According to VASP (HSE06 single points, Freysoldt), threefold-coordinated oxygen vacancy in HfO2 at Δμ(O) = −1.9 eV has a thermal trap depth of the first electron of 2.10 eV, an E_rel (first electron) of 1.30 eV, an effective Hubbard U of the defect of 0.516 eV and a binding energy (BE) of 0.000 eV.